DFT results

F on C's site next to a vacancy of C in 4H-SiC (space group P63mc) (on the hexagonal site of C and the quasi-cubic site of C, net spin 0 μB at charge +1 and 1 μB at charge 0, in a metastable form at charge 0) was studied in DD-r2SCAN (remark: it has rearranged away from the named sites), where its configuration-coordinate difference ΔQ between the q = +1 and q = 0 equilibrium geometries equals 1.33 amu^½ Å and its largest atom displacement on changing charge state, +1/0 equals 0.14 Å.
Within r2SCAN-D4//ωB97X-D3(BJ), gaseous RuOCl4 (name: tetrachlorooxoruthenium) (remark: not checked against measurements; this method's vertical and adiabatic electronic energies are in an impossible order, so at least one is poor) is found to have a vertical ionisation energy (VIE) of 10.05 eV and an AIE (cation rearranges) of 10.31 eV.
Within LAK on r2SCAN geometries, an O atom (bonded to 1 In and 3 Ga; to 3 Ga without the defect; 2.70 Å from the defect) at an O vacancy holding one H (charge -1; as H on metal; the missing O was bonded to 2 In and 2 Ga; nearest metals In at 1.6 Å, In at 2.1 Å, Ga at 2.2 Å, Ga at 2.3 Å and Zn at 3.4 Å) in amorphous InGaZnO_x (In/Ga/Zn molar ratio 2/3/1) (remark: such values missed their lab check; a learned potential made the glass; metals trap two of the electrons, and in HSE06 such forms are almost never as stable as charge +1) is found to have a ¹⁷O quadrupolar coupling constant C_Q of 3.28 MHz.
Within transition-state theory on RPBE//r2SCAN+rVV10, the etch step (*Si)2(*SiH)Si(NH2) + HCl(g) → (*Si)2SiCl(NH2) + *SiH2 (HCl breaking the Si-Si dimer bond) on dimerized Si(100)-(2×1) with one terminal Si-H bond per dimer atom (1.18 nm² supercell) (remark: r2SCAN+rVV10 missed its lab check on barriers; a higher saddle may lie on the way) is found to have a decadic logarithm of the barrier-crossing frequency per vacant site in s⁻¹ from the gas at 1 Torr and 25 °C of -18.0, a decadic logarithm of the barrier-crossing frequency per vacant site in s⁻¹ from the gas at 1 Torr and 250 °C of -9.2 and a decadic logarithm of the barrier-crossing frequency per vacant site in s⁻¹ from the gas at 1 Torr and 600 °C of -4.4.
Within harmonic transition-state theory on r2SCAN+rVV10//rev-vdW-DF2, the surface reaction SiH2Cl2* → SiH2Cl* + Cl* on the (110) face of CsCl-type RuSi with mixed Ru–Si termination and 16.5 preadsorbed Ru per nm² (0.97 nm² surface supercell) (remark: the same calculation in rev-vdW-DF2 missed its lab check on clean surfaces' barriers; the surface itself rearranges; the program warned about an electronic state; a lower path, on which other bonds change too, may exist; the path may rise further; only an estimate, as no saddle converged) is found to have a log10 of the reactive sticking coefficient at 300 °C of 0.0.
Within DFT (r2SCAN), the N_O–W_Hf complex in ordered Hf0.5Zr0.5O2 (space group Pc) (polar orthorhombic phase, Hf and Zr in alternate (001) planes, charge 0, at a 3-fold site of O, C1 symmetry, atom: the defect's N, with 1 W, 1 Hf, 1 Zr and 3 O as neighbours) is found to have a maximum eigenvalue of the atom's 3×3 on-site Hessian block (all other atoms frozen) of 43.4 eV/Å², a self-force constant along the middle principal axis with the rest of the lattice frozen of 9.68 eV/Å² and an on-site force constant along the softest direction (all other atoms fixed) of 6.04 eV/Å².
Within rev-vdW-DF2, the reaction CH3CH(CH3)OH* → CH3CH(CH2)OH* + H* on Mo(110) precovered with 2.3 (EtCp) per nm² (1.75 nm² cell) (remark: this method missed its lab check on clean surfaces' barriers) is found to have an activation energy (Ea) relative to the adsorbed reactant state of 0.99 eV and a transition-state level on the energy profile, with the gas-phase reactant as zero of 0.37 eV.
Within RPBE//rev-vdW-DF2, the reaction cyclo[CH(SiCl)CHCHCHCH]* → (Cp)* + SiCl* on Si/Ti-terminated Ti5Si3(0001) (remark: not checked against measurements; the program warned about an electronic state) is found to have a reaction energy E_rxn, non-interacting separate adsorbates of -1.01 eV.